PBEsol run on Zn3Pt4Ta (P4/mmm), Ga substitutional on Zn (GaZn) (site 2 of 2), Ga doping level: 16.7% finished: DOS near E_F (about ±0.4 eV) = 0.346 states/eV per atom